C52H46O4 (P-1, #2), P = 2 GPa
functional: r2SCAN+D3(BJ)
remark: doubtful: the cell isn't fully relaxed; without LO-TO splitting
highest Γ-point phonon frequency: 3272 cm^-1